Computed values

Within DFT-PBEsol, MgGeAsP (I212121) (remark: doubtful) is found to have a static dielectric constant of 13.2.

Within DFT-r2SCAN, Ru2Si3 (I4/mmm) is found to have a resistivity times mean free path, ρλ (mean over directions) of 13.07 10⁻¹⁶ Ω m², a resistivity times mean free path, ρλ (in the basal plane) of 12.13 10⁻¹⁶ Ω m² and a resistivity times mean free path, ρλ (along c) of 15.46 10⁻¹⁶ Ω m².

Within DFT-r2SCAN, KNaYScTe4 (P2/m, No. 10) is found to have a lattice constant a of 7.577 Å, a lattice constant b of 4.378 Å, a lattice constant c of 8.289 Å, a density of 4.481 g/cm³, a mean distance to the nearest neighbour of 3.106 Å and a β of the conventional cell of 107.8 °.

Within DFT-r2SCAN, MgRhZn (Imma) is found to have a density of states within about 0.2 eV of the Fermi level of 0.367 states/eV per atom, a Drude plasma energy (mean over directions) of 5.395 eV and a resistivity times mean free path, ρλ (mean over directions) of 12.26 10⁻¹⁶ Ω m².